monoclinic ZrO2, complex of a niobium-for-zirconium substitution and a silicon-for-zirconium substitution, charge 0, spin 1/2, about C1 symmetry, nucleus: Zr with 7 O at 2.03 to 2.36 Å, 3.5 Å from the atom with the most spin; PBEsol on HSE06 geometries (remark: hardly checked against measurements for such a metal; the isotropic part is numerically unsure by about 3 MHz; the isotropic part lacks core polarization); a_iso(⁹¹Zr): -6.70 MHz